Simulation summary

According to rev-vdW-DF2//r2SCAN+rVV10, tetrakis(dimethylamido)titanium adsorbed on a full inhibitor layer of acetic acid (bound by AcOH + OH* → C2H3O2* + H2O; 4.1 per nm²), less one molecule per cell, on amorphous TiO2 with 4.1×10¹⁴ OH/cm² (in-plane cell area 1.46 nm²) (remark: not checked against measurements; one patch of a glass that a learned potential made) has a molecular adsorption energy (negative if bound) of -0.74 eV. According to r²SCAN, interstitial H in a stack of monoclinic HfO2(010) between Mo(110) electrodes with 5.6 more O per nm² (at interface 1, 1.6 Å away from the last atomic plane of the electrode, 9.4×10¹³ cm⁻²) (remark: one site in one model; only its sign was checked against measurements) has a shift of the electron barrier (positive if the effective work function rises) of 0.14 eV. According to r2SCAN+rVV10, ZrO2 with the monoclinic P21/c structure and dual cation substitution by Y (12.5%) and Ta (12.5%) (zero stress, one Zr24Y4Ta4O64 special quasirandom structure (SQS)) has an effective coordination number of O of 3.3 and a mean bond length of O of 2.137 Å. According to ωB97M-V//ωB97X-D3(BJ), the gas-phase dissociation GaMe2(SiCl3)⁻ → GaMe(SiCl3) + CH3⁻ (remark: not checked against measurements) has a dissociation energy at 0 K of 4.17 eV.